{"formula": "Sr2NiO3", "sg": "Immm", "xc": "DFT (r2SCAN)", "cell volume per atom [Å3/atom]": 14.1}
{"formula": "VS2 (vanadium(IV) sulfide)", "sg": "R-3m, no. 166", "xc": "rVV10", "remark": "not the ground state; doubtful", "volumetric mass density [g cm⁻³]": 3.552, "mean nearest-neighbour distance [Å]": 2.370, "a-axis lattice constant [Å]": 3.217, "unit cell dimension c [Å]": 18.01, "mean distance between the vanadium site and the 6 closest atoms [Å]": 2.370}